First-principles data

GGA-PBE run on HfTl4S4 (Cc) finished: density = 6.36 g/cm³, energy relative to competing phases = 36 meV atom⁻¹, energy of cohesion = 3.73 eV per atom